r²SCAN+D3(BJ) run on LaH2Cl (#166), sheet, 1 layer finished: formation energy from the elements = -1.43 eV per atom
PET-OMat-S (machine-learned potential) run on NaAgC2 (#123), Ag_Na^× center, 32-atom cell, from the pure elements finished: E_f = 2.23 eV
GGA-PBEsol run on BaZrGeO5 (C2/c), neutral Ba vacancy, 32-atom cell finished: total spin magnetic moment of the cell = 2 μB, maximum atom-resolved spin moment = 0.427 μB
GGA-PBEsol run on CrMn2Ni (#123) (remark: doubtful) finished: formation energy from the elements = 0.05 eV per atom
GGA-PBEsol run on Ba3CaRu2O9 (P63/mmc), Mo substituting for Ru, 1 in 4 (remark: not the ground state) finished: total spin magnetic moment of the cell = 6 μB, maximum atom-resolved spin moment = 1.129 μB
r²SCAN run on Au3AgZn4 (R-3m) finished: volume per atom = 15.6 Å^3/atom
PBEsol+DMFT run on Ni2Si (I4/mmm) finished: largest screened d-shell local moment in the paramagnetic phase = 0.064 μB, maximum equal-time d-shell moment = 0.982 μB, quasi-particle mass in units of the bare band mass = 1.236
HSE run on barium, (0001) film, about 14 Å thick, with Eu for the outermost Ba finished: calculated energy band gap = 0.00 eV
r²SCAN run on BaVF6(11-20) slab (#166), 11.1 Å film finished: magnetization M = 0.12 μB per atom
GGA-PBEsol run on Cu3BiSe4 (#31) finished: formation energy from the elements = -0.15 eV per atom
r²SCAN run on Au4In (#12), Vac_In^× center, 30-atom cell finished: mean outward displacement of first-shell atoms from the defect site = -0.064 angstrom, greatest distance moved by any host atom = 0.099 angstrom
GGA-PBEsol run on RaPdO2 (Cmcm), P substituting for O, 1 in 16 (remark: doubtful: the moment doesn't fit the electron count, so bands are partly filled on this k-mesh) finished: total spin magnetic moment of the cell = 0.756 μB, maximum atom-resolved spin moment = 0.151 μB